Calculated properties

* Ta5B6 (Cmmm), r2SCAN structure, axes a < c < b: DFT-HSE06 ballistic-limit conductance per cross-sectional area, current crossing the (001) plane 0.557 ×10¹⁵ S/m², ballistic-limit conductance per cross-sectional area, current crossing the (100) plane 0.597 ×10¹⁵ S/m², ballistic-limit conductance per cross-sectional area, current crossing the (010) plane 0.544 ×10¹⁵ S/m², ballistic-limit conductance per cross-sectional area, current crossing the (110) plane 0.598 ×10¹⁵ S/m², ballistic-limit conductance per cross-sectional area, current crossing the (101) plane 0.567 ×10¹⁵ S/m², ballistic-limit conductance per cross-sectional area, current crossing the (011) plane 0.556 ×10¹⁵ S/m²